* NpPdSrS₃ (P2₁/m): r2SCAN cell volume per atom 23.6 Å³/atom
* Hf₃Ba₂O₈ (C2/m): r2SCAN K/G 2.64, longitudinal wave speed cL 4.80 km/s, shear wave velocity 2.41 km/s, mean sound velocity vm 2.70 km/s, θ_Debye 316 K, κph,min 0.83 W m-1 K-1
* Ca2Pt2P (C2/c): r2SCAN ε2^inter(3 eV) 11, ε2^inter(5 eV) 8.6
* Zr₄PN₃ (P6₃/mmc): r2SCAN unscreened plasma energy of the conduction electrons 2.83 eV, minimum unscreened ħω_p over polarizations 2.69 eV, lowest plasmon energy ħω_pl 15.59 eV, quasi-static Q_LSPR (−ε1/ε2) at 633 nm 0.96, αs (opaque sample) 32 %, visible light transmittance of a 10 nm film 31 %
* Mo₂GaRbO₈ (P3̄m1): r2SCAN in-plane electron effective mass m*ab 3.0 m₀, electron effective mass along c 20 m₀
* BiCo2O6 (P-31m): r2SCAN+U magnetisation μ0M 0.13 T, spin polarization at the Fermi level -100 %
* PuNp₃Rb₄S₈ (R3̄m): r2SCAN+rVV10 average partial charge on rubidium by Bader partitioning 0.80 e, average partial charge on neptunium by Bader partitioning 1.89 e, average partial charge on plutonium by Bader partitioning 1.81 e, average partial charge on sulfur by Bader partitioning -1.33 e
* Pd₉CaSb₂ (P4/mmm): r2SCAN plasma frequency 2.76 eV, rms Fermi velocity ⟨v_F²⟩^(1/2) 4.15 ×10⁵ m/s, product of electrical resistivity ρ and carrier mean free path λ 29.2 ×10⁻¹⁶ Ω m², ħω_p,min 2.72 eV, largest principal plasma frequency 2.79 eV, resistivity–mean free path product along the best axis 28.7 ×10⁻¹⁶ Ω m²
* V₂Co₂BaO₈ (I4₁/acd): HSE06 calculated band-gap energy 3.81 eV
* VAg₈S₆ (Pmn2₁): r2SCAN average partial charge on silver by Bader partitioning 0.39 e, average partial charge on vanadium by Bader partitioning 1.56 e, average partial charge on sulfur by Bader partitioning -0.78 e
* Ga₃LaCa₂ (Cmmm): r2SCAN plasma frequency 3.79 eV, rms Fermi velocity ⟨v_F²⟩^(1/2) 5.69 ×10⁵ m/s, product of electrical resistivity ρ and carrier mean free path λ 20.6 ×10⁻¹⁶ Ω m², ħω_p,min 3.62 eV, largest principal plasma frequency 3.93 eV, resistivity–mean free path product along the best axis 19.2 ×10⁻¹⁶ Ω m²
* BaPdP (P213): r2SCAN single-crystal elastic constant C11 95.3 GPa, single-crystal elastic constant C12 61.5 GPa, single-crystal elastic constant C44 35.3 GPa